Calculated properties

DFT-r2SCAN gives Ni4Be3Si (R-3m) a formation enthalpy of -0.5 eV per atom.